Calculated properties

Sn–O bond cleavage in Sn(OH)3-OSn(OH)3 (a cluster model of SnO2) by H3PO4 in aqueous solution, 3 extra explicit H2O, [etchant] = 1 M, incoming ligand coordinates to the metal first
functional: LC-ωPBE-D3(BJ)/SMD//B3LYP-D4
remark: this method missed its lab check; in ωB97M-V/SMD it lies below a neighboring minimum, so is no barrier from that side; includes the metal's uptake of water; the metal may hold too few waters; forms with a further bridge, which can be much lower, were left out
Gibbs free energy of TS2 (2 H transfers) relative to the separated reactants at 25 °C: -49.9 kJ mol⁻¹
TS3 free energy vs. free reactants (Sn-O bond rupture, 25 °C): -58.4 kJ mol⁻¹